DFT results

rutile TiO2 with 1 Mg for Ti and 1 O vacancy in 8 formula units, lowest arrangement found, (110) film clamped to the lattice of IrO2, space group Cm, the ideal rutile cell's axes a ≤ b, single domain at 0 K and fixed strain / r2SCAN+rVV10 with PBEsol's Born charges and ε∞ (remark: this method missed its lab check; functionals disagree on whether it's polar; for one orientation of the dopants; the cell is polar, so this may be a frozen ferroelectric's response; r2SCAN+rVV10 missed a lab check of how strain shifts anatase's soft mode; undoped rutile TiO2 comes out much too soft) / out-of-plane ΔP at 1 MV/cm (softer polarity): 6.83 μC cm⁻² / energy-storage density W at 1 MV/cm normal to the film in the softer sense: 3.42 J/cm³
a-In–Ga–Zn–O with cation ratio In:Ga:Zn = 2:1:1, O atom (of a hydroxyl; neighbours In at 2.13 Å (which has 5 O), In at 2.13 Å (6 O), In at 2.53 Å (3 O); H at 1.005 Å; 1.0 Å from the defect) at interstitial H (charge -1; as a hydroxyl; nearest metals In at 2.6 Å, In at 2.6 Å, Ga at 2.6 Å, In at 3.0 Å and In at 3.1 Å) / LAK ΔSCF on r2SCAN geometries (remark: a learned potential made the glass; it may ionize in a larger cell; metals trap two of the electrons, and in HSE06 such forms are almost never as stable as charge +1; includes a lasting rearrangement of the glass; without the cell's charged background, about 0.2 eV higher per unit of positive charge) / O 1s core-level binding energy shift relative to the O average in the defect-free film: 1.26 eV
the gas-phase reaction VEt4 → VEt3 + Et / ωB97M(2)//PBE0-D3(BJ) / BDE_298: 203.1 kJ mol⁻¹
2H-AlN, point defect C_N, total magnetic moment 1 μB for q = +4 and 0 μB for q = +3 / HSE (remark: it has rearranged away from the named sites; one charge is never the lowest (negative U); an unsure charge correction) / (+4/+3) thermodynamic transition level above the valence band edge: 0.45 eV / (+4/+3) thermodynamic transition level below the conduction band edge: 5.15 eV
bare (110) face of RuAl, surface Al atom (bonded to 6 Ru and 3 Al, and to Ti of the adsorbate; level with the adsorbate-free surface's top heavy atom) beside intact adsorbed Ti(NMe2)4, surface coverage 1.00 nm⁻² / r2SCAN on r2SCAN+rVV10 geometries / net Bader charge of the aluminum atom in the ground state: 1.73 e / q_Bader(Al) with the core hole (hole charge included): 0.26 e
third transition state in the aqueous cleavage of the Si-Ge bond of Si(OSiH3)3-GeH3 (a cluster model of SiGe under its native oxide) by F⁻, 3 further explicit waters, etchant at 1 mol/L, associative path; at this point: Si-O forms / B3LYP-D4/C-PCM / silicon–germanium separation along the bond to the leaving group: 4.498 Å / imaginary frequency (absolute value): 127 cm⁻¹ / incipient Si–O bond length: 2.345 Å / ∠(incoming group···central atom–leaving group): 65 degrees
Ru self-diffusion along the Σ13 (31-40)[0001] symmetric tilt grain boundary in hcp Ru / RPBE (remark: the same calculation in r2SCAN missed its lab check; may depend on the cell's width) / Ru self-interstitial migration energy along [5-720]: 0.85 eV
Si-C bond breaking by F⁻(aq) in SiCN modeled as a Si(NH2)3-CH2SiH3 cluster, with 3 extra explicit water molecules and 1 M etchant, via an associative route / ωB97M-V/SMD//B3LYP-D4 (remark: this method missed its lab check; the change with temperature is unreliable) / Gibbs free energy barrier at 80 °C (largest rise from the reactants or any preceding minimum): 155.8 kJ mol⁻¹ / log10 of the per-bond transition state theory rate in s⁻¹ at 80 °C in 1 M etchant: -10.2
amorphous Si3N4 with surface densities of 4.3 NH2 and 4.3 NH per nm², ethanethiol adsorbed, A = 1.16 nm² per cell / r2SCAN+rVV10 (remark: one patch of a glass that a learned potential made; the slab has a lower form) / adsorption-induced change in cell dipole moment, positive with the positive end outward: -0.14 e Å / ΔE_ZPE of adsorption: 0.04 eV / harmonic entropy change of adsorption, ΔS_ads(250 °C, 1 bar): -158 J/(mol K)
gas-phase dissociation GeCl2(thf)⁻ (in loosely held pieces) → GeCl(thf)⁻ (as loosely held pieces) + Cl, thf: tetrahydrofuran / ωB97M-V//ωB97X-D3(BJ) (remark: not checked against measurements) / fragmentation energy at 0 K: 4.28 eV
gaseous OsO3, name: osmium trioxide / CCSD(T)//ωB97X-D3(BJ) / vertical ionization energy: 11.32 eV
gas-phase dissociative ionization e⁻ + SiH3(SiMe3) → SiH2(SiMe3)⁺ + H + 2 e⁻ / ωB97M-V//ωB97X-D3(BJ) (remark: not checked against measurements) / 0 K thermochemical limit for the reaction: 10.70 eV
aqueous cleavage of the B-O bond of [B(OH)3-OSiH3]⁻ (a cluster model of borosilicate glass) by acid hydrolysis with H3O⁺, 3 extra explicit H2O, [etchant] = 1 M, dissociative mechanism / DLPNO-CCSD(T)/CBS//B3LYP-D4 plus ωB97M-V/SMD solvation (remark: this method missed its lab check) / Gibbs free energy of the reactant complex relative to the separated reactants at 25 °C: -21.8 kJ mol⁻¹ / Gibbs energy of the first transition state relative to the separated reactants (B-O breaks, 25 °C): 2.7 kJ/mol / ΔG(separated reactants → intermediate) for bond cleavage without replacement at 25 °C: -39.1 kJ mol⁻¹ / Gibbs energy of the B–O bond-forming transition state (TS2) at 25 °C measured from the reactants at infinite separation: -3.8 kJ mol⁻¹ / ΔGPC relative to isolated reactants (T = 25 °C): -7.2 kJ mol⁻¹
gaseous Si(SiH3)(NMe2)3 / PBE0-D3(BJ) / Si-Si distance (centre to ligand): 2.357 Å / r(Si-N) between the central atom and the ligand: 1.725 Å / IAO partial charge of the central Si atom: 1.18 e
HfO2:Er (6.25 cat%) in the monoclinic P21/c phase with compensating V_O on 1.56% of sites, coherent with the (001) plane of the polar phase at -2% biaxial strain, in its own most stable orientation, one SQS supercell (Hf30Er2O63) / r2SCAN+rVV10 (remark: not checked against measurements) / average low-frequency dielectric constant at constant strain: 16.2 / clamped out-of-plane static dielectric constant with the long axis normal to the film and the 2-fold axis in-plane: 14.3 / direction-averaged optical permittivity: 4.55 / smallest eigenvalue of the static εr tensor at zero strain change: 14.0 / middle principal static relative permittivity at fixed strain: 17.0 / maximum principal value of the clamped static dielectric tensor (constant strain): 17.7
bond scission of adsorbed SiH3SiH2 that gives SiH3* and SiH2* on the Si-terminated (10-12) surface of NbSi2 / r2SCAN+rVV10//rev-vdW-DF2 (remark: not checked against measurements) / ΔE_rxn (species adsorbed separately): -0.31 eV
MoO2Cl adsorbed on the Si-terminated (10-11) surface of hexagonal MoSi2 / optB88-vdW//rev-vdW-DF2 (remark: the same calculation in rev-vdW-DF2 missed its lab check on binding energies) / ΔG of adsorption at 200 °C and a pressure of 10 Pa, harmonic adsorbate model: -3.27 eV / ΔG of adsorption at 300 °C and a pressure of 10 Pa, harmonic adsorbate model: -2.96 eV / ΔG of adsorption at 400 °C and a pressure of 10 Pa, harmonic adsorbate model: -2.66 eV
a-In–Ga–Zn–O with cation ratio In:Ga:Zn = 1:3:6, Ga atom (bonded to 4 O; 2.82 Å from the defect) at interstitial H (charge -1; as a hydroxyl; nearest metals Zn at 2.5 Å, Zn at 2.6 Å, Zn at 2.7 Å, Ga at 2.8 Å and Ga at 2.8 Å) / LAK on r2SCAN geometries (remark: such values missed their lab check; a learned potential made the glass; metals trap two of the electrons, and in HSE06 such forms are almost never as stable as charge +1) / ⁷¹Ga C_Q: 15.6 MHz
gaseous Zr(CF3)(OMe)3⁺, doublet, rearranged, cation of: trimethoxo(trifluoromethyl)zirconium / ωB97X-D3(BJ) / shortest Zr–C interatomic distance: 2.491 Å / shortest Zr–O interatomic distance: 1.887 Å
HBr on pristine TiN(111) with an outermost Ti layer, undissociated, 1.08 molecules/nm² / r2SCAN+rVV10 (remark: this method missed its lab check; the slab's magnetism is unchecked; the slab's magnetism is probably much exaggerated; at best metastable, as a reacted form is lower in r2SCAN+rVV10) / Ead (negative values indicate attraction to the surface): -0.50 eV
Si0.5Ge0.5(100)-(2×1):Cl surface with one Cl bonded to each dimer atom, recoil ejection of Cl from the surface, outermost Cl atom with 1 Cl-Ge bond to the surface, recoil along the outward surface normal, 1.22 nm² cell, 0 K / r²SCAN / r(Cl–Ge) of the bond to the substrate prior to the kick: 2.17 Å / Bader charge on the kicked Cl atom before the kick: -0.51 e
diamond cubic Si in Fd-3m, C on Si's site, with the pure elements as reservoirs / r2SCAN with HSE06 band edges (remark: not checked against measurements) / defect formation energy E^f for a mid-gap Fermi level: 1.59 eV / most stable charge state with the Fermi level at midgap: 0.00 e
amorphous oxide of Ga and Zn in the atomic ratio 2:1, O atom (bonded to 3 Ga; 2.64 Å from the defect) at an O vacancy (charge 0; the missing O was bonded to 3 Ga; nearest metals Ga at 1.4 Å, Ga at 1.6 Å, Ga at 2.3 Å, Ga at 3.4 Å and Zn at 3.4 Å) / r²SCAN (remark: not checked against measurements; a learned potential made the glass; with the core hole its sign may differ) / O 1s binding energy shift in the initial-state approximation, relative to the O mean in the pristine film: -0.50 eV / initial-state O 1s core-level shift (CLS) from the same atom's binding energy in the pristine structure: 0.03 eV
bromine transfer from adsorbed SiBrI3 to the Si-terminated TiSi(210) surface (b < c < a setting) to form adsorbed SiI3 / r2SCAN+rVV10//rev-vdW-DF2 (remark: the same calculation in rev-vdW-DF2 missed its lab check; an adsorbate has partly split; it probably has a faster way to split; no saddle was found on the path) / E_max(proposed path) − E(adsorbed reactant): 0.21 eV